First-principles data

compound & space group & method & average E$_f$ of a set of vacancies after RPA correction [eV] \\
\hline
YNiSi2 & Cmcm & r2SCAN with the RPA's correction & 2.04 \\
tetragonal PdAg$_3$ & I4/mmm & r2SCAN with the RPA's correction & 1.24 \\
orthorhombic TiV$_2$Tc$_2$Ru & Cmmm & r2SCAN with the RPA's correction & 3.15 \\
cubic ErTmAu$_2$ & Fm$\bar{3}$m & r2SCAN with the RPA's correction & 1.36 \\
orthorhombic ErPt & Cmcm & r2SCAN with the RPA's correction & 2.00 \\
B31 NiSi & - & r2SCAN with the RPA's correction & 1.35 \\